Simulation summary

Calculations on Ta3PdNi2 in No. 123 with PBEsol yield a formation energy from the elements of -0.23 eV atom⁻¹.
Calculations on SOCl2 in P21/c (at 1 GPa) with HSE06+D3 yield a theoretical lowest direct band-gap energy E_dir of 5.067 eV.
Calculations on Na2Se in Pn-3m (on the lattice of Ag2Se) with PBEsol yield a hole conductivity effective mass (directional harmonic mean) of 0.736 m_e, an elastic constant C11 of 29.63 GPa, an elastic constant C12 of 52.01 GPa and an elastic constant C44 of -12.71 GPa.
Calculations on CrCu3 in Pmmn with PET-OMat-S (machine-learned potential) (remark: not the ground state) yield a formation energy from the elements of 0.22 eV atom⁻¹.